First-principles data

Formula  Space group  Functional  Result
Mg30SnVO32  P4/mmm  r2SCAN+U  m_h* (ab plane) 2.9 m_0; effective mass of holes in the c direction 25 m_0
Na3Mg2H7  I4/mmm  r²SCAN  m_h* (ab plane) 1.0 m_0; effective mass of holes in the c direction 1.1 m_0
PbAl2O4  Ama2  r²SCAN  effective hole mass parallel to b 1.5 m_0; m_h* along a 2.2 m_0; effective mass of holes in the c direction 12 m_0
AgMgScF6  P-31c  r²SCAN  m_h* (ab plane) 12 m_0; effective mass of holes in the c direction 7.4 m_0
Rb2HgNp3S8  R3m  r2SCAN+rVV10  m_h* (ab plane) 18 m_0; effective mass of holes in the c direction 20 m_0
ScNbSi2O8  I-4m2  r²SCAN  m_h* (ab plane) 1.9 m_0; effective mass of holes in the c direction 6.2 m_0
SrNiTi(PO4)3  R3  r2SCAN+U  m_h* (ab plane) 3.6 m_0; effective mass of holes in the c direction 2.2 m_0
US2Cl2  C2/m  r2SCAN+rVV10  m_h* (6° from a) 39 m_0
Cu2FeInSe4  I-42m  r²SCAN  m_h* (ab plane) 1.6 m_0; effective mass of holes in the c direction 0.68 m_0
Ag2IrF6  P4_2/mnm  r²SCAN  m_h* (ab plane) 13 m_0; effective mass of holes in the c direction 1.9 m_0
FrAuBr2Cl  I4/mmm  r2SCAN+rVV10  m_h* (ab plane) 0.13 m_0; effective mass of holes in the c direction 1.5 m_0
Cs2CeSm2S6  C2/m  r2SCAN+rVV10  m_h* (19° from a) 1.2 m_0; effective hole mass parallel to b 2.1 m_0; m_h* (19° from c*) 5.4 m_0
C15H18FeLiN  P-1  r2SCAN+rVV10  m*_h (∥ [111]) 33 m_0
Cs2MoC2O4S5  Pna2_1  r²SCAN  effective mass of holes in the c direction 6.4 m_0; effective hole mass parallel to b 26 m_0; m_h* along a 46 m_0
RbFeRuCl6  C2  r2SCAN+U+rVV10  effective hole mass parallel to b 5.9 m_0; hole effective mass along a direction 2° from [10−1] 12 m_0; hole effective mass along a direction 7° from [101] 22 m_0
Cs6Po2O  P-3m1  r2SCAN+rVV10  m_h* (ab plane) 7.5 m_0; effective mass of holes in the c direction 7.3 m_0
(H3O)I·2H2O  Cc  r2SCAN+rVV10  effective mass of holes in the c direction 1.1 m_0; effective hole mass parallel to b 1.2 m_0
VAsO4  Pnna  r²SCAN  m_h* along a 1.8 m_0; effective mass of holes in the c direction 3.1 m_0; effective hole mass parallel to b 4.0 m_0
KAgBeF5  C2/c  r²SCAN  m_h* (10° from a) 4.8 m_0; effective hole mass parallel to b 4.8 m_0; m_h* (10° from c*) 8.3 m_0
C16H22Cl2N2O6PdS2  P-1  r2SCAN+rVV10  effective mass of holes at 9° to the b-axis 12 m_0; hole effective mass at 10 degrees from the direction perpendicular to the bc plane 35 m_0
Sr2LaGa11O20  Cm  r²SCAN  effective hole mass parallel to b 2.2 m_0; m_h* (26° from c*) 12 m_0; hole effective mass along a direction 10° from [10−1] 46 m_0
Ga(NH3)2Cl3  C2/m  r2SCAN+rVV10  effective hole mass parallel to b 1.7 m_0; hole effective mass at 4 degrees from the direction perpendicular to the bc plane 4.3 m_0; valence-band hole effective mass at an angle of 4° to c 39 m_0
Ba2HfTe4  P21/m  r2SCAN+rVV10  effective hole mass parallel to b 0.32 m_0; hole effective mass along a direction 15° from [10−1] 2.4 m_0; hole effective mass along a direction 2° from [101] 4.3 m_0
KHoS2  R-3m  r2SCAN+rVV10  m_h* (ab plane) 0.60 m_0; effective mass of holes in the c direction 3.7 m_0